InGa$_3$PSb$_3$ in Amm2, orthorhombic; r2SCAN+D4; computed band gap 0.00 eV